First-principles data

According to ωB97X-D3(BJ), the protonolysis reaction RhH(PF3)4(g) + HCl(g) → RhCl(PF3)4(g) + H2(g) has a bond length r(Rh–H) (reactant 1, reacting bond) of 1.59 Å, a Mayer bond order of the reacting Rh-H bond in the first reactant of 0.77, a Hirshfeld stockholder charge of the first reactant's rhodium atom of -0.02 e, an internuclear distance of the reacting H–Cl bond in the second reactant of 1.28 Å and a Mayer bond order of the reacting H-Cl bond in the second reactant of 0.99.